Computed values

Crystal	Symmetry	System	Functional	Remark	Result
AgCu6(110)	Immm, #71	8.4 Å film	HSE	-	density of states within about 0.2 eV of the Fermi level 0.235 states/eV per atom
BaPt4B4(001)	I4/m, #87	7.0 Å film	r²SCAN	doubtful: the cells may differ in a second way, such as a distortion that only some of them made, so their differences needn't come from the stated change	surface energy 1.3 J/m²
Ni8SnAs2	P-1, #2	-	MS-PBEl	doubtful: it includes the strain energy of another functional's geometry	formation energy -0.2 eV per atom
SrHN	Cmcm	(100) surface, 12.9 Å film	SCAN	doubtful: it includes the strain energy of another functional's geometry	surface energy 0.5 J/m²